| formula | symmetry | system | functional | remark | result |
|---|---|---|---|---|---|
| Hf2Pt3Pd | P4mm | (110) surface, 7.2 Å film | HSE06 | - | electronic density of states near the Fermi level (within about 0.2 eV) 0.291 states/eV per atom |
| Ag4CuAl3 | P2/m | - | PBEsol | - | electronic density of states near the Fermi level (within about 0.2 eV) 0.247 states/eV per atom |
| Ti5Ru4Pd | P4/mmm | (110) surface, 8.7 Å film | HSE06 | - | electronic density of states near the Fermi level (within about 0.2 eV) 0.400 states/eV per atom |
| Ti₄In | Immm, orthorhombic | - | BLYP | - | electronic density of states near the Fermi level (within about 0.2 eV) 1.293 states/eV per atom |
| Hf4PdCu | P4/mmm | (110) surface, 6.7 Å film | PBEsol | - | electronic density of states near the Fermi level (within about 0.2 eV) 1.091 states/eV per atom |
| Fe₆Co | - | (112̄0) surface slab, ≈10-Å-thick layer, film plane {321} in the underlying cubic frame, outermost Fe exchanged for Ru | HSE06 | - | electronic density of states near the Fermi level (within about 0.2 eV) 0.366 states/eV per atom; spin polarization P close to the Fermi level -20.21 %; maximum local spin moment 3.235 μ_B |
| NiCu2Al | I4/mmm | (100) surface, 5.3 Å film | HSE06 | - | electronic density of states near the Fermi level (within about 0.2 eV) 0.309 states/eV per atom |
| HfNbMn₂ | Fm3̄m, cubic | (1 1 0)-oriented surface, 6.5 Å slab | mBEEF | - | electronic density of states near the Fermi level (within about 0.2 eV) 0.907 states/eV per atom; spin polarization P close to the Fermi level -42.82 %; maximum local spin moment 2.917 μ_B |
| Zr₂VSi₂ | P4/mbm, tetragonal | (1 0 0)-oriented surface, 6.6 Å slab | SOGGA | - | electronic density of states near the Fermi level (within about 0.2 eV) 0.725 states/eV per atom; spin polarization P close to the Fermi level -10.69 %; maximum local spin moment 1.834 μ_B |
| LaIrGe₂ | - | (001) surface slab, ca. 9 Å thick | optB86b-vdW | - | electronic density of states near the Fermi level (within about 0.2 eV) 0.616 states/eV per atom |
| La₂Pd₆Zn | P3̄m1, trigonal | (0001)-oriented surface, 11.7 Å slab | rev-vdW-DF2 | - | electronic density of states near the Fermi level (within about 0.2 eV) 0.202 states/eV per atom |
| CoPt2Cu | R-3m | (11-20) surface, 13.4 Å film | LDA | - | electronic density of states near the Fermi level (within about 0.2 eV) 1.047 states/eV per atom; spin polarization P close to the Fermi level -54.39 %; maximum local spin moment 2.020 μ_B |
| ScZrN2 | R-3m | (11-20) surface, 11.2 Å film | LDA | doubtful | electronic density of states near the Fermi level (within about 0.2 eV) 0.321 states/eV per atom |
| V₃Mo | - | (100) surface slab, ≈9-Å-thick layer, film plane {100} in the underlying cubic frame, outermost V exchanged for Nb | r2SCAN | - | electronic density of states near the Fermi level (within about 0.2 eV) 1.085 states/eV per atom |
| CrAl4 | - | (101) film, about 12 Å thick ({215} on the underlying tetragonal axes) | PBEsol | - | electronic density of states near the Fermi level (within about 0.2 eV) 0.550 states/eV per atom; maximum local spin moment 2.017 μ_B |
| TaRh2 | Cmmm | - | MVS | - | electronic density of states near the Fermi level (within about 0.2 eV) 0.454 states/eV per atom |
| Ba4TeI4 | C2/m | (010) surface, 4.9 Å film | WC | - | electronic density of states near the Fermi level (within about 0.2 eV) 0.431 states/eV per atom |
| CuIn | P6/mmm, hexagonal | - | r2SCAN | - | electronic density of states near the Fermi level (within about 0.2 eV) 0.316 states/eV per atom |
| ScZrZn₂ | Cmcm, orthorhombic | (0 1 0)-oriented surface, 9.3 Å slab | BEEF-vdW | - | electronic density of states near the Fermi level (within about 0.2 eV) 1.097 states/eV per atom |
| YSc₂S₃ | P3̄m1, trigonal | (112̄0)-oriented surface, 3.7 Å slab | HSE12s | - | electronic density of states near the Fermi level (within about 0.2 eV) 0.828 states/eV per atom |
| Y₄ScAu₅ | P4/mmm, tetragonal | - | PBEsol | - | electronic density of states near the Fermi level (within about 0.2 eV) 0.661 states/eV per atom |
| Nb₂MoGe₆ | C222, orthorhombic | (0 0 1)-oriented surface, 13.4 Å slab | r2SCAN | - | electronic density of states near the Fermi level (within about 0.2 eV) 0.555 states/eV per atom |
| La₃AuGa₂ | P4/mmm, tetragonal | (1 1 0)-oriented surface, 5.3 Å slab | WC | - | electronic density of states near the Fermi level (within about 0.2 eV) 1.177 states/eV per atom |
| Si₂CGe | C2/m, monoclinic | (0 1 0)-oriented surface, 8.8 Å slab | r2SCAN | - | electronic density of states near the Fermi level (within about 0.2 eV) 0.268 states/eV per atom |